First-principles data

We ran DFT-r2SCAN on Mn1 Ni2 Zn2 (C2/m, #12) and found that its interband ε_2 at 3 eV is 12 and its interband ε_2 at 5 eV is 6.2.

When Cr1 Ni9 V2 (P4/mmm, #123) is calculated with DFT-r2SCAN, the interband ε_2 at 0.5 eV is 94, the interband ε_2 at 0.75 eV is 67, the interband ε_2 at 1 eV is 56, the interband ε_2 at 1.25 eV is 46, the interband ε_2 at 1.5 eV is 49 and the interband ε_2 at 2 eV is 43.

We ran DFT-r2SCAN on Ga1 Hf1 Pt1 Ru1 (I-4m2, #119) and found that its interband ε_2 at 3 eV is 18 and its interband ε_2 at 5 eV is 13.

When Pd2PtCu4 (Immm) is calculated with DFT-r2SCAN, the interband ε_2 at 3 eV is 10 and the interband ε_2 at 5 eV is 6.2.

When Rh3 Sb1 Sr2 (P6_3/mmc, #194) is calculated with DFT-r2SCAN, the interband ε_2 at 3 eV is 9.8 and the interband ε_2 at 5 eV is 6.0.

We ran DFT-r2SCAN on Dy1 Rh1 Sn1 (P-62m, #189) and found that its interband ε_2 at 0.5 eV is 36, its interband ε_2 at 0.75 eV is 20, its interband ε_2 at 1 eV is 18, its interband ε_2 at 1.25 eV is 16, its interband ε_2 at 1.5 eV is 19 and its interband ε_2 at 2 eV is 17.

When Ge1 Ni4 Sb3 Sr2 (P-4m2, #115) is calculated with DFT-r2SCAN, the interband ε_2 at 0.5 eV is 62, the interband ε_2 at 0.75 eV is 31, the interband ε_2 at 1 eV is 27, the interband ε_2 at 1.25 eV is 15, the interband ε_2 at 1.5 eV is 12 and the interband ε_2 at 2 eV is 9.0.

When Ta2VCr3 (R-3m) is calculated with DFT-r2SCAN, the interband ε_2 at 3 eV is 20 and the interband ε_2 at 5 eV is 12.

We ran DFT-r2SCAN on Ru1 Zr5 (P4/mmm, #123) and found that its interband ε_2 at 3 eV is 16 and its interband ε_2 at 5 eV is 9.5.

We ran DFT-r2SCAN on Au5 Mn1 (P4/mmm, #123) and found that its interband ε_2 at 0.5 eV is 51, its interband ε_2 at 0.75 eV is 40, its interband ε_2 at 1 eV is 29, its interband ε_2 at 1.25 eV is 14, its interband ε_2 at 1.5 eV is 9.9 and its interband ε_2 at 2 eV is 5.4.

We ran DFT-r2SCAN on Pt3 Sc2 Zr1 (Cmmm, #65) and found that its interband ε_2 at 3 eV is 3.1 and its interband ε_2 at 5 eV is 18.

We ran DFT-r2SCAN on Al1 Mn1 Pt2 (P4/mmm, #123) and found that its interband ε_2 at 3 eV is 19 and its interband ε_2 at 5 eV is 7.0.

When La5 O1 Se1 Sn2 (P4/mmm, #123) is calculated with r²SCAN+rVV10, the interband ε_2 at 0.5 eV is 34, the interband ε_2 at 0.75 eV is 22, the interband ε_2 at 1 eV is 17, the interband ε_2 at 1.25 eV is 15, the interband ε_2 at 1.5 eV is 13 and the interband ε_2 at 2 eV is 11.

When Y2FeAlC (P4/mmm) is calculated with DFT-r2SCAN, the interband ε_2 at 0.5 eV is 30, the interband ε_2 at 0.75 eV is 23, the interband ε_2 at 1 eV is 15, the interband ε_2 at 1.25 eV is 15, the interband ε_2 at 1.5 eV is 18 and the interband ε_2 at 2 eV is 22.

We ran r²SCAN+rVV10 on Cu2 Mg1 Sb1 Se4 (I-42m, #121) and found that its interband ε_2 at 0.5 eV is 1.8, its interband ε_2 at 0.75 eV is 5.1, its interband ε_2 at 1 eV is 6.0, its interband ε_2 at 1.25 eV is 4.3, its interband ε_2 at 1.5 eV is 5.1 and its interband ε_2 at 2 eV is 5.4.

We ran DFT-r2SCAN on Ga1 Ge1 Rh1 Ru1 (F-43m, #216) and found that its interband ε_2 at 3 eV is 9.6 and its interband ε_2 at 5 eV is 5.7.